Task: estimate the HSE06 result for TlAlSiS$_{4}$ in I222, #23.
Answer: formation energy -0.94 eV/atom

Task: estimate the r²SCAN result for Zr$_{3}$Cu$_{4}$Si$_{2}$ in P$\bar{6}$2m, #189.
Answer: formation energy -0.56 eV/atom

Task: estimate the r²SCAN result for Ti$_{3}$Rh$_{9}$Pt$_{6}$H$_{2}$ in C2, #5.
Answer: formation energy -0.48 eV/atom

Q: What does r²SCAN give for tetragonal BaWO$_{4}$?
A: The formation energy is -2.88 eV/atom.
Experiment gives it a formation enthalpy of -407.7 kcal/mol (298 K).